Computed values

VCr3Ni3 (P21/m), no spin by r²SCAN -> calculated band gap 0.00 eV
U3N5 (P-1) by r²SCAN (remark: without spin-orbit coupling) -> calculated band gap 0.11 eV
monoclinic sulphur (S) (C2) by DD-RSH-CAM -> calculated band gap 4.33 eV; vs observed: S (orthorhombic, Fddd): band gap = 2.6 eV
orthorhombic MgNb2Si (Pbcm) by r²SCAN -> calculated band gap 0.00 eV
orthorhombic MgRu6Si5 (Immm) by r²SCAN -> calculated band gap 0.00 eV
monoclinic scandium thiophosphate (ScPS4) (C2/c) by HSE -> calculated band gap 3.04 eV
orthorhombic caesium metaphosphate (CsPO3) (P212121), start: r²SCAN by GW (G0W0@r2SCAN) -> calculated band gap 8.93 eV
rhombohedral ordered BaZr0.25Ti0.75B2O6 (R-3c) by HSE -> calculated band gap 4.34 eV
triclinic Ag3GaSiO5 (P-1) by r²SCAN -> calculated band gap 0.88 eV
monoclinic Ga2B (C2/m) by r²SCAN -> calculated band gap 0.00 eV
tetragonal H4Si5C2O8 (I-4) by HSE -> calculated band gap 7.07 eV
Al2HfSe5 (P3m1) by r2SCAN+rVV10 -> calculated band gap 0.92 eV